Computed values

With ωB97M-V//ωB97X-D3(BJ), we obtain for the gas-phase dissociation GaH2(OH)⁻ → GaH(OH) + H⁻ (remark: not checked against measurements) a dissociation energy D_0 of 2.68 eV.

Calculations on the gas-phase dissociation Pt(acac)2⁺ → Pt(acac)⁺ + acac (acac: acetylacetonato) with ωB97M-V//ωB97X-D3(BJ) (remark: not checked against measurements) yield a dissociation energy D_0 of 4.33 eV.

Calculations on the gas-phase dissociation Zr(CF3)Cl3⁻ → ZrCl3⁻ + CF3 with ωB97M-V//ωB97X-D3(BJ) (remark: not checked against measurements; a ground state's spin is unsure) yield a dissociation energy D_0 of 3.51 eV.

Calculations on the gas-phase dissociation WOCl4⁻ → WCl4⁻ + O with ωB97M-V//ωB97X-D3(BJ) (remark: not checked against measurements; unsure, as CCSD(T) disagrees) yield a dissociation energy D_0 of 7.37 eV.

Calculations on the gas-phase dissociation ZrF4(OMe2)⁻ → ZrF3(OMe2) + F⁻ with ωB97M-V//ωB97X-D3(BJ) (remark: not checked against measurements; the ion is at best metastable; a dipole-bound anion wouldn't show in this basis) yield a dissociation energy D_0 of 3.36 eV.

With ωB97M-V//ωB97X-D3(BJ), we obtain for the gas-phase dissociation InMe(SMe)⁻ → In(SMe)⁻ + CH3 (remark: not checked against measurements) a dissociation energy D_0 of 2.31 eV.

With ωB97M-V//ωB97X-D3(BJ), we obtain for the Y(SH)2⁻ + SH dissociation channel of gas-phase Y(SH)3⁻ (remark: not checked against measurements) a dissociation energy D_0 of 3.85 eV.

Calculations on the dissociation of gas-phase HO2⁺ into OH⁺ and O (parent molecule: hydroperoxyl radical) with ωB97M-V//ωB97X-D3(BJ) (remark: not checked against measurements) yield a dissociation energy D_0 of 4.62 eV.